DFT results

| Compound | Symmetry | Case | Theory | Remark | Result |
|---|---|---|---|---|---|
| Al(acac) adsorbed on Pt(111) | - | acac: acetylacetonate | optB88-vdW//rev-vdW-DF2 | the same calculation in rev-vdW-DF2 missed its lab check | formation energy (against Al(s), CH4(g), H2O(g) and H2(g)) 0.74 eV |
| 4H-carborundum | P6_3mc, No. 186 | pair made of a Si-on-C antisite defect and substitutional vanadium on the Si site, 4H polytype, charge +2, spin 1/2, on the hexagonal site of C and the hexagonal site of Si, about Cs symmetry, nucleus: Si with 3 C at 1.77 to 1.92 Å and 1 V at 2.17 Å, 2.17 Å from the atom with the most spin, mean of 3 alike | HSE06 | the isotropic part lacks core polarization | principal ²⁹Si hyperfine value (smallest in size) 38.3 MHz; principal ²⁹Si hyperfine value (middle in size) 40.8 MHz; principal ²⁹Si hyperfine value (largest in size) 52.2 MHz |